Within HSE, carbon substituted for silicon near the interface of Al2O3 with the (0001) face of 4H-SiC (0.6 Å into the 4H-SiC from interface 2, the C face, (000-1), of 4H-SiC against Al2O3, at a site bonded to 4 C, Fermi level at the VBM of 4H-SiC, against graphite and Si) (remark: one site in one model; includes a wider rearrangement of the stack; not converged with the cell's size; not checked against measurements) is found to have an E_f (q = -2) of 8.17 eV.
Within GGA-PBEsol, the band of the O-H stretch of OH bonded to two Zn (mixed with the O-H stretch of OH bonded to Ga and In; one mode per cell) at the reacting site after the step O-H* + O-SiH3* → (O)2SiH2* + H2 (earlier: SiH3(NiPr2) binds at O-H and loses NiPr2 as HNiPr2) on amorphous InGaZnO4 with a surface OH density of 6.9 nm⁻² (cell area 1.2 nm²) (remark: such values missed their lab check in r2SCAN+rVV10; one small patch, and a learned potential made the glass; the product may have lower forms) is found to have a ν̃_harm of 3649 cm-1.
Sc in place of one Co atom 3.0 Å below the Co/Si-terminated CoSi(100) surface was studied in rev-vdW-DF2 (remark: this method missed its lab check on pure metals; the clean slab may be magnetic), where its formation energy of substitutional Sc on the Co site, referenced to solid Sc and ferromagnetic solid Co equals 1.17 eV.
Ge_Ga–Al_Ga in wurtzite GaN (charge +1, atom: N with 1 Ge at 1.89 Å, 1 Al at 1.94 Å and 2 Ga at 2.00 Å, 1.9 Å from the defect) was studied in r²SCAN, where its ground-state Bader charge of N equals -1.78 e and its shift in the QTAIM atomic charge of N from its value in the defect-free crystal equals -0.17 e.
S_Si–Ge_Si in diamond cubic Si (space group Fd-3m, cubic) (charge +1, spin 1/2, about C3v symmetry, nucleus: Ge with 3 Si at 2.36 Å, part of the defect and with the most spin) was studied in DD-PBE0 on HSE06 geometries, where its atomic spin population (Voronoi partitioning) equals 0.294 electrons.
gaseous AsMe2(tBu) (name: (tert-butyl)dimethylarsine) was studied in G0W0@ωB97X-D3(BJ)//ωB97X-D3(BJ), where its binding energy of occupied level 13, counted from the highest, with levels of like energy grouped equals 18.9 eV.
Within collision theory for hard spheres 5 Å across, the gas-phase ligand exchange InHCl2 + AlH3 → InH2Cl + AlH2Cl (remark: not checked against measurements; no saddle was found, and the real rate may be far lower; the pair may be trapped as a complex) is found to have a base-10 logarithm of an upper limit to the limiting high-pressure rate constant k_∞ in cm³ molecule⁻¹ s⁻¹ at 100 °C of -9.4, a base-10 logarithm of an upper limit to the limiting high-pressure rate constant k_∞ in cm³ molecule⁻¹ s⁻¹ at 200 °C of -9.3, a base-10 logarithm of an upper limit to the limiting high-pressure rate constant k_∞ in cm³ molecule⁻¹ s⁻¹ at 300 °C of -9.3 and a base-10 logarithm of an upper limit to the limiting high-pressure rate constant k_∞ in cm³ molecule⁻¹ s⁻¹ at 400 °C of -9.2.
N hopping between interstitial positions in TaSi2 (space group P6_222, hexagonal) (along the fastest diffusion direction, in the (001) plane) was studied in r2SCAN + harmonic transition-state theory (remark: not checked against measurements; a lower path may have been missed), where its log10 diffusivity (m²/s, T = 100 °C) equals -19.5, its log10 diffusivity (m²/s, T = 400 °C) equals -13.6, its log10 diffusivity (m²/s, T = 800 °C) equals -10.9, its activation energy for diffusion from the Arrhenius slope at 400 °C equals 0.98 eV and its log10 of the diffusion pre-exponential factor D_0 (m²/s) at 400 °C equals -6.3.
the in-layer H interstitial in free-standing GaS monolayer was studied in r2SCAN+rVV10 (remark: not checked against measurements), where its binding energy of the free neutral atom to the sheet (positive if bound) equals 0.74 eV.
the gas-phase ligand exchange Ti(CH3)Cl3 + Al(C2H5)3 → Ti(C2H5)(CH3)Cl2 + Al(C2H5)2Cl was studied in CCSD(T)//ωB97X-D3(BJ) (remark: not checked against measurements), where its heat of reaction ΔH at 298 K equals -8.1 kJ/mol.
Within r²SCAN, an O vacancy holding one H in amorphous In-Sn-Zn oxide (In:Sn:Zn = 1:1:1) (mean over sites) (remark: a learned potential made the glass; not checked against measurements; the RPA puts such levels lower in energy; some of its traps are shallow in r2SCAN, and may ionise in a larger cell; at some sites another trap is over 1 eV lower) is found to have a (+1/-1) thermodynamic transition level below the conduction band edge of -1.07 eV and an E_c − E(+1/-1), both charge states taken after any downhill hop of -1.23 eV.
H_i–Ge_Y in bixbyite Y2O3 (charge -1, spin 1/2, on the Y site with 6 O at a mean 2.28 Å, about C1 symmetry, nucleus: O with 3 Y at 2.19 to 2.21 Å, 3.01 Å from the atom with the most spin) was studied in DD-PBE0 on HSE06 geometries (remark: this charge is never the stable one), where its ¹⁷O hyperfine coupling (A_xx + A_yy + A_zz)/3 equals -7.70 MHz, its ¹⁷O anisotropic HFCC A_aniso (A∥ = A_iso + 2A_aniso) equals -2.44 MHz, its ¹⁷O C_Q equals -0.68 MHz and its atomic spin population (Voronoi partitioning) equals 0.016 electrons.
The ligand transfer F* + TiCl4 → Cl* + TiFCl3, which hands Cl to a top Hf atom (originally bonded to 6 F; already with 2 Cl in place of as many F) on HfF4(100) (1.52 nm² surface cell) was studied in r2SCAN+rVV10 (remark: other bonds change too; the saddle may be that of another motion), where its chlorine-hafnium distance in the transition-state geometry, for the bond that forms equals 2.38 Å, its titanium-fluorine distance in the transition-state geometry, for the bond that forms equals 2.00 Å, its titanium-chlorine distance in the transition-state geometry, for the bond that breaks equals 3.76 Å and its lower bound on the barrier's imaginary frequency along the reaction coordinate at the transition state equals 26 cm-1.
the reaction Ru(CH2CHCHCH2)(PhEt)* → Ru(cyclo[C(CHCH3)CHCHCHCHCH])(CH2CHCHCH2)* + H* on Ru(0001) precovered with 5.0 O per nm² (1.59 nm² cell, PhEt: ethylbenzene) was studied in harmonic transition-state theory on rev-vdW-DF2 (remark: this method missed its lab check on clean surfaces' barriers; may be too fast, as any rise to the separated fragments isn't counted), where its common logarithm of the reaction probability per surface collision from the gas phase at 300 °C, layer blocking not included equals 0.0.
N in place of O close to the boundary between an amorphous Al2O3 film and the underlying bixbyite-structure In2O3(001) (in bixbyite In2O3, 7.2 Å from interface 1) was studied in HISS (remark: one site in one model; the defect moves or rebonds away from this site; an unsure charge correction; the same calculation in HSE06 missed its lab check), where its E(+5/+4) − E_V in bixbyite In2O3 equals 0.97 eV and its E(+4/+2) − E_V in bixbyite In2O3 equals 1.95 eV.
The recoil ejection of Ga(OH) from the surface of GaAs(110), with one OH on each top Ga and one H on each top As (kick along the outward normal to the group Ga(OH) as a whole, which has 3 Ga-As bonds to the surface and whose Ga lies 1.94 Å below the highest atom, 1.35 nm² cell at 0 K) was studied in PBEsol on r2SCAN geometries (remark: not checked against measurements), where its ΔE for removal of neutral Ga(OH) to infinity (all atoms frozen) equals 4.20 eV.
substitutional phosphorus on an ruthenium site in a-Ru72B28 (average over sites) was studied in RPBE on r2SCAN geometries (remark: not checked against measurements; a learned potential made the glass), where its formation energy of the substitutional atom, bulk P and Ru references equals -0.33 eV.
O_i–Si_In in bixbyite In2O3 (space group Ia-3, cubic) (charge -1, C1 symmetry, further mode above the host's phonon bands: the only one, largest on an O with 3 In as neighbours) was studied in r²SCAN (remark: further local modes may be missing), where its ν_harm equals 691 cm-1.
Within r2SCAN on r2SCAN+rVV10 geometries, a free-standing (110) film of 4 cation layers cut from rutile (P42/mnm) SnO2 (2×1 cell, with 1 × (O replaced by 2 Cl) on each face per 43 Å² cell) (remark: not checked against measurements) is found to have a specific surface energy (mean of both faces, relative to the crystal and free HCl and H2O at 0 K) of 0.5 J/m^2, an energy relative to the bulk rutile (P42/mnm) phase and free HCl and H2O at 0 K of 171.4 meV per cation, a surface reaction energy for HCl on the bare film, per O swapped for 2 Cl with H2O eliminated (negative if downhill) of -2.127 eV and a magnitude of the vacuum-level offset between the two faces of 0.00 eV.
A C atom (in C6H18N3O3Zr; bonded to 3 H and N; one of 5 alike) of the adsorbed product of the step O-Zr(NMe2)3* + O3 → O-Zr(NMe2)2(NMeCH2-OOOH)* (earlier: Zr(NMe2)4 binds at O-H and loses NMe2 as HNMe2) on (101) surface of α-cristobalite SiO2 with a single-silanol density of 4.9 nm⁻² (surface coverage 0.61 nm⁻²) was studied in PBEsol ΔSCF on r2SCAN+rVV10 geometries (remark: not checked against measurements; the product may have lower forms), where its C 1s core-level shift (CLS) vs. gas-phase Zr(NMe2)4 C bonded to 3 H and N, mean of 8 alike atoms equals -0.04 eV.
the gas-phase dissociative electron attachment e⁻ + VCl3(OEt) → VCl2(OEt)⁻ + Cl was studied in CCSD(T)//ωB97X-D3(BJ) (remark: not checked against measurements; some of this molecule's thresholds have a large triples correction), where its reaction threshold energy from thermochemistry at 0 K equals 1.36 eV.
Within HSE, F on O's site next to Sc on Hf's site in monoclinic HfO2 (space group P21/c) (charge +1, spin 1/2, on the O site with 3 Hf at a mean 2.08 Å, about C1 symmetry, nucleus: Sc with 6 O at 2.09 to 2.21 Å and 1 F at 2.19 Å, part of the defect, 2.16 Å from the atom with the most spin) (remark: transition-metal guests' couplings missed their lab check) is found to have an a_iso(⁴⁵Sc) of -11.9 MHz and an anisotropic hyperfine constant b of ⁴⁵Sc (A∥ = a + 2b) of 0.31 MHz.
V_Al–Zr_Al in wurtzite AlN (charge 0, spin 1, about Cs symmetry, nucleus: Al with 4 N at 1.87 to 1.89 Å, 1.87 Å from the atom with the most spin, mean of 2 alike, the lower in isotropic coupling's size of 2 such) was studied in r2SCAN on HSE06 geometries, where its atomic spin population (Voronoi partitioning) equals -0.002 electrons.
Within PBEsol ΔSCF on r2SCAN+rVV10 geometries, an O atom (bonded to C, and to Cu of the surface; accepting an H bond from O) of intact adsorbed acetylacetone (enol) on bare, unpassivated (111) Cu2O (surface coverage 0.81 nm⁻²) (remark: not checked against measurements; another termination may be more stable; the surface is metastable, as it has a lower form; includes a rearrangement of the slab; less sure, as electrons probably drifted into a level that the hole pulls down) is found to have an O 1s XPS chemical shift from O bound to C in gas-phase acetylacetone (Hacac) of 0.25 eV.
a Si vacancy with added H near the interface of Si3N4 on Si(001) (at a depth of 1.2 Å in the Si from interface 1) was studied in HSE (remark: one site in one model; includes a wider rearrangement of the stack; the carrier is trapped on other atoms nearby; not checked against measurements), where its hydrogen binding energy (positive when bound, relative to the free atom) for a charge-conserving reaction at q = -1 equals 4.02 eV, its hydrogen binding energy (positive when bound, relative to the free atom) for a charge-conserving reaction at q = -2 equals 1.16 eV, its binding energy relative to an isolated H atom with the Fermi level at Si midgap (positive = bound) equals 4.02 eV and its energy required to remove H as a free atom with E_F at the bottom of the Si conduction band equals 3.91 eV.
Within ωB97M-V with measured sublimation enthalpies, the reaction WBr5(g) + 5/4 N2H4(g) → W(s) + 5/4 N2(g) + 5 HBr(g) (remark: this method missed its lab check) is found to have a ΔH_r at 298 K of -1.15 eV.
the dissociation of Ru(CH3C(CH)C(CH2)CH3)(CO)3* into Ru(CO)3* and CH3C(CH)C(CH2)CH3* on Al/Ru-terminated RuAl(110) was studied in RPBE//rev-vdW-DF2 (remark: this method puts whole depositions too far uphill), where its ΔE of reaction with adsorbates at infinite separation equals -0.14 eV.
Within BEEF-vdW on rev-vdW-DF2 geometries, an ordered monolayer of the carboxylic acid C5H10O2 (R-COOH → RCOO* + H*, R = butyl, H* on a surface anion) on bare tetragonal SrTiO3(001), SrO-ended (molecular coverage 4.95 nm⁻², 3 per periodic cell) (remark: this kind of calculation missed its lab check; such changes were mostly too negative) is found to have a surface-dipole contribution to the work function change on coating (vacuum-level step, no band bending) of 1.91 eV.
H_i in θ-Al2O3 (spin magnetic moments of 1 and 0 μB in charge states 0 and -1, respectively) was studied in HISS + one-dimensional multiphonon theory with HSE06 coupling (remark: one charge is never the lowest (negative U); from an extrapolated curve; near or past the s-wave limit, so it only shows fast capture; such values missed their lab check badly, and real capture can be far faster), where its direct multiphonon hole capture cross-section at 300 K, charge state -1 equals 2.5e-15 cm².
a zero-bias junction of FE Hf0.5Zr0.5O2(001) (Pca2_1) with O-terminated IrO2(100) on both sides (8 cation planes thick, ordered alloy, rutile IrO2 strained to fit the film, abrupt single-domain model, polarization counted from cubic fluorite, with 1/2 O added for each outermost cation at its top interface, polarized toward the top interface, at the interface that the polarization points away from) was studied in r2SCAN+rVV10 (remark: not checked against measurements; an electrode reconstructed), where its areal density of O(film)–Ir(electrode) contacts equals 7.6 per nm², its d_min(O_film–Ir_electrode) equals 1.84 Å, its average contact length d_avg from oxygen in the film to iridium in the electrode equals 1.91 Å, its areal density of Zr(film)–O(electrode) contacts equals 3.8 per nm², its d_min(Zr_film–O_electrode) equals 2.20 Å and its average contact length d_avg from zirconium in the film to oxygen in the electrode equals 2.27 Å.
Within DD-RSH-CAM, Ba_Al in B3 AlSb is found to have a shortest Ba–Sb bond length, q = +1 of 3.20 Å, a displacement of Ba from the lattice site in charge state +1 of 1.41 Å, a shortest Ba–Sb bond length, q = 0 of 3.18 Å, a displacement of Ba from the lattice site in charge state 0 of 1.32 Å, a shortest Ba–Sb bond length, q = -1 of 3.13 Å and a displacement of Ba from the lattice site in charge state -1 of 1.26 Å.
the reaction TiCpCl3* → Ti(cyclo[CCHCHCHCH])Cl3* + H* on Si-terminated C54-TiSi2(111) precovered with 17.6 Ti per nm² (surface cell area 1.36 nm²) was studied in rev-vdW-DF2 (remark: this method missed its lab check on clean surfaces' barriers; only an estimate, as no saddle converged; it binds differently on the clean surface; further bonds break past the saddle), where its ΔE_a,app (covered − clean), with gas-phase reference states equals -4.44 eV.